Q: What does MACE-MPA-0 (machine-learned potential) give for Pd₂ZrSc₃ in P4/mmm?
A: The single-crystal elastic constant C44 is 45.18 GPa, the Poisson's ratio (Hill) is 0.312, the polycrystalline longitudinal elastic wave velocity v_l is 4.660 km s⁻¹, the transverse sound velocity v_t of the polycrystalline aggregate is 2.436 km s⁻¹ and the Debye temperature from elastic constants is 300.2 K.

Task: estimate the r2SCAN result for CuNb₆AsP in P-6 ((0001) in-plane biaxial strain of +1.2%).
Answer: N(E) within ~0.2 eV of E_F 0.847 states/eV per atom, energy difference ΔE with respect to the unstrained lattice 3.309 meV/atom and avg. in-plane stress (+ = tension) 2.725 GPa

Q: What does r2SCAN give for CdAg₂GeSSe₃ in Aem2?
A: The volume per atom is 25.5 A^3/atom.

Task: estimate the PBEsol result for CuBa₂P₂ in Cmc2₁.
Answer: volume per atom 28.2 A^3/atom

Q: What does MGGAC give for C₂H₆O₂S in Cmcm?
A: The calculated min. direct gap is 7.562 eV.

Q: What does HSE06 give for AlMo₂Co₃ in P4/mmm (remark: without LO-TO splitting)?
A: The highest optical phonon frequency at Γ is 388 cm-1.

Task: estimate the SCAN result for Ga₂CuIr₄Mn in P4/mmm (remark: not the ground state; doubtful: it includes the strain energy of another functional's geometry).
Answer: formation energy per atom -0.29 eV/atom

Q: What does PBEsol give for Ba4CdO5 in I4/m?
A: The formation energy per atom is -2.24 eV/atom.

Q: What does r2SCAN give for Cd4SSeTe2 in I-42m?
A: The calculated min. direct gap is 1.017 eV.

Q: What does B3LYP give for C₂F₃N in P2₁/c (at p = 1.5 GPa)?
A: The calculated energy band gap is 8.82 eV.

Task: estimate the r2SCAN result for ZrGa in Cmcm.
Answer: formation energy per atom -0.73 eV/atom

Task: estimate the LDA result for Hf3Sn in Pm-3m.
Answer: N(E) within ~0.2 eV of E_F 0.983 states/eV per atom and mean Fermi speed 3.046 10⁵ m/s